Computed values

| Compound | Symmetry | System | Theory | D(E) averaged from about 0.4 eV below to about 0.4 eV above E_F [states/eV per atom] |
|---|---|---|---|---|
| Mg3Y2 | P4/mmm | neutral Y vacancy (8-fold site), 40-atom cell | OFR2 | 0.858 |
| La4AlSbS2 | P2/m | - | HSE12s | 0.411 |